Calculated properties

DFT (PBEsol) predicts that a neutral Se-on-S antisite (site 2 of 3) in Zn5S3Se2 (space group Cm) (30-atom cell) has a calculated widest gap in the density of states around E_F of 1.443 eV and a calculated electronic gap between occupied and empty levels of 1.443 eV.
DFT (r2SCAN) predicts that a neutral Mg vacancy (V_Mg) in karrooite (magnesium dititanate) (space group Cmcm, #63) (48-atom cell) has a calculated widest gap in the density of states around E_F of 2.954 eV and a calculated electronic gap between occupied and empty levels of 0.000 eV. Measurements on undoped MgTi2O5 (pseudobrookite, Cmcm) find a band gap of 3.4 eV.
DFT (PBEsol) predicts that P substituting for Si (site 2 of 4) in Si (space group P-1) (1 in 32) (remark: doubtful: it includes the strain energy of another functional's geometry) has a ΔE_sub of 0.45 eV.
DFT (PBEsol) predicts that TaNb₂WO₈ (space group Cmm2, #35) has an electronic density of states near the Fermi level (within about 0.4 eV) of 0.410 states/eV per atom, a Voigt–Reuss–Hill shear modulus of 104.3 GPa and a Hill-averaged Young's modulus of 276.8 GPa.